With r²SCAN, we obtain for LuTaO4 in P21 a calculated min. direct gap of 3.80 eV.